First-principles data

Compound & Space group & Case & Functional & Remark & Result \\
\hline
GaAlSb2 & R3m, No. 160 & biaxially strained by +2.4% in the (0001) plane & r2SCAN & - & volume per atom 30 A^3/atom \\
BaSrCo2Ga2Sn4 & Amm2, No. 38 & cell parameters taken from BaSrPt2Ga2Sn4 & r2SCAN & without LO-TO splitting & highest-frequency Γ mode without LO–TO splitting 231 cm-1 \\
Cu3O & P6322, No. 182 & cell parameters taken from Cu3N & HSE06 & - & near-Fermi-level density of states (DOS, window half-width ≈ 0.2 eV) 0.138 states/eV per atom \\
BaPdF6 & Fm-3m, No. 225 & - & EV93 & - & mean electronic dielectric constant ε∞ 2.260; zero-frequency electronic refractive index (directional average) 1.503; extraordinary minus ordinary refractive index 0.000 \\
TiAgZn2 & Fm-3m & - & RPA@r²SCAN & - & formation enthalpy -0.1 eV/atom \\
Rb3ClBr2 & P-3m1 & - & LDA & - & electron effective mass m* 0.36 m₀ \\
Hf2ZrTiSi2 & Fmm2, No. 42 & - & PET-OMAD-S (machine-learned potential) & - & volume per atom 18 A^3/atom \\
V6CN5 & Amm2, No. 38 & - & PET-MAD-S 1.6 (machine-learned potential) & - & shear modulus (VRH average) 159.7 GPa; Young's modulus E in the Hill approximation 400.6 GPa; νH 0.254; aggregate compressional wave velocity VP 9.184 km s⁻¹; polycrystalline transverse sound velocity 5.275 km s⁻¹; θD^el 828.1 K \\
Cu2Al2TeSeS2 & P1 & - & HISS & - & hole eff. mass (directional harmonic avg.) 0.493 m₀; highest Gamma-point phonon wavenumber of the calculated cell 435.3 cm-1; ΔE_mix vs. C2 Cu2Al2SeS3 and C2 Cu2Al2Te3Se 26.31 meV atom⁻¹ \\
ZnMnSn & P4/nmm, No. 129 & - & r2SCAN & not the ground state & total magnetic moment per atom 1.1 μB per atom \\
In4NSb2As & Pmm2, No. 25 & - & r2SCAN & - & mass per unit volume 5.942 g/cm³; average distance from each atom to its closest neighbor 2.470 Å; lattice constant a 4.265 Å; lattice parameter b 8.669 Å; lattice constant c 5.983 Å; As–neighbour distance averaged over the 4 closest atoms 2.701 Å \\
WMoO6 & R3m, No. 160 & pressurized to 8 GPa & r2SCAN & - & volume per atom 13 A^3/atom \\
TaNbAl4 & F-43m, No. 216 & - & PBEsol & without LO-TO splitting & highest-frequency Γ mode without LO–TO splitting 575 cm-1 \\
HgMg3TeSe3 & Amm2, No. 38 & - & LDA & - & hole eff. mass (directional harmonic avg.) 0.231 m₀; shear modulus (VRH average) 14.60 GPa; Young's modulus E in the Hill approximation 39.76 GPa; highest Gamma-point phonon wavenumber of the calculated cell 307.5 cm-1; ΔE_mix vs. Amm2 HgMg3Te4 and Amm2 HgMg3Se4 -2.807 meV atom⁻¹; νH 0.361 \\
AlAsSiSe & P3m1 & +2% uniaxial strain along [11-20] & rVV10 & - & volume per atom 25 A^3/atom \\
CaSc2ZrO6 & R3, No. 146 & +1.2% shear, axes [11-20] and [0001] & HSE06 & - & calculated smallest direct gap 6.200 eV \\